Simulation summary

According to LDA, B1 NbC has a DOS within ~0.4 eV of EF of 0.352 states/eV per atom.
According to PBEsol+SOC, the uranium nickel phosphide UNiP2 [P4/nmm] (remark: doubtful) has a DOS within ~0.4 eV of EF of 1.433 states/eV per atom, a maximum local spin moment of 0.794 μB and a maximum absolute m_orb over all atomic sites of 0.925 μB.
According to LAK, the mercury strontium bismuth arsenide Hg4SrBiAs [R3m] (1/1 superlattice) has a DOS within ~0.4 eV of EF of 0.328 states/eV per atom.
According to PBEsol, CaLiGa3 intermetallic [I-4m2] has a DOS within ~0.4 eV of EF of 0.355 states/eV per atom.